formula  space group  system  measured  functional  remark  surface energy σ [J/m²]
cubic AlFe2Mo  Fm-3m, no. 225  (311) slab  -  DFT (r2SCAN)  -  2.7
orthorhombic HfOZr  Pmn21, no. 31  (101) slab  -  DFT (r2SCAN)  -  1.9
hexagonal GaP  -  (11-20) slab  GaP (zinc-blende, F-43m): surface energy 1.9 J/m² ((110) face)  r2SCAN+rVV10  -  0.9
tetragonal Ga2OSc4  I4/mmm, no. 139  (001) slab  -  DFT (r2SCAN)  -  1.0
monoclinic Ag3O4V  C2/c, no. 15  (11-1) slab  -  DFT (r2SCAN)  may be polar  0.5
orthorhombic BeHg2Te3  Cmc21, no. 36  (100) slab  -  r2SCAN+rVV10  -  0.2
trigonal ordered Mg0.2Zn0.8Te  P3m1, no. 156  (11-21) slab  -  DFT (r2SCAN)  -  0.3
SrLa5In6  Immm  (001) surface  -  DFT (r2SCAN)  -  0.8
tetragonal Pb2RbSn2  I4/mmm, no. 139  (100) slab  -  r2SCAN+rVV10  -  0.4
orthorhombic C2SiV4  Cmcm, no. 63  (130) slab  -  DFT (r2SCAN)  -  2.0
trigonal LiRu2Sc3  P-3m1, no. 164  (10-10) slab  -  DFT (r2SCAN)  -  1.4
anilite (Cu7S4)  -  (010) slab  -  DFT (r2SCAN)  -  0.4
orthorhombic Al3Nb12Ta  Pmmm, no. 47  (110) slab  -  DFT (r2SCAN)  -  2.5
Th2Au3Al4Si2  Cmmm  (021) surface  -  DFT (r2SCAN)  -  1.6
orthorhombic CuNa3Te2  Pnma, no. 62  (100) slab  -  r2SCAN+rVV10  perhaps lowered by a distortion  0.4
orthorhombic Ba2Si  Pnma, no. 62  (100) slab  -  DFT (r2SCAN)  -  0.5